Computed values

* RuWAl (space group P3m1), neutral vacancy on the Al sublattice (V_{Al}), periodic cell with 27 atoms: DFT (r2SCAN) average DOS within approximately ±0.4 eV of the Fermi level 0.548 states/eV per atom
* Nb₄KO₅F (space group P4/mmm): vdW-DF average DOS within approximately ±0.4 eV of the Fermi level 0.244 states/eV per atom